Calculated properties

Compound, Symmetry, Case, Theory, Result
Al1 B1 N2, Pmm2, -, TPSS, directionally averaged hole effective mass (harmonic mean) 1.653 m_0
Cu2 Li1 Na1 Se2, Immm, -, r2SCAN meta-GGA, directionally averaged hole effective mass (harmonic mean) 1.047 m_0
tantala, Cmmm, "+3% biaxial strain parallel to (001), zero out-of-plane strain", GGA-PBE, directionally averaged hole effective mass (harmonic mean) 2.330 m_0; E(ε) − E(0) 39.43 meV per atom; mean biaxial stress (tension positive) 14.09 GPa
Cs1 Sb2 Se4, P-1, +2% (001) biaxial strain, PBE+D3(BJ), directionally averaged hole effective mass (harmonic mean) 0.681 m_0; E(ε) − E(0) 3.277 meV per atom; mean biaxial stress (tension positive) 0.817 GPa